bare NiSi(010), in the setting Pnma, whose b is the shortest axis, surface Ni atom (bonded to 5 Si, and to Al of the adsorbate; 0.1 Å below the adsorbate-free surface's top heavy atom) beside intact adsorbed AlMe2Cl, coverage 0.89 per nm² | RPBE ΔSCF on r2SCAN+rVV10 geometries (remark: its lab check passed, but had no case like this; the thin slab distorts; the surface is metastable, as it has a lower form; its calibration, in a metal, may not carry over; at best metastable, as a reacted form is lower) | core-level Ni 2p3/2 binding energy (from the Fermi level, calibrated to one measured line): 853.33 eV
bare NiAl(110), surface Ni atom (bonded to 6 Al and 3 Ni, and to C and Ni of the adsorbate; 0.1 Å above the adsorbate-free surface's top heavy atom; one of 2 alike) beside reacted Ni(CO)4 (split into C3NiO3 (on Al and Ni) and CO (on Ni)), coverage 1.08 per nm² | r2SCAN ΔSCF on r2SCAN+rVV10 geometries (remark: its lab check passed, but had no case like this; other products may be lower) | core-level Ni 2p3/2 binding energy (from the Fermi level, calibrated to one measured line): 853.44 eV | core-level Ni 2p3/2 binding-energy shift (relative to the substrate's own line): 0.57 eV | initial-state part of the Ni 2p3/2 shift (relative to the substrate's own line): 0.54 eV | final-state (screening) part of the Ni 2p3/2 shift (relative to the substrate's own line): 0.03 eV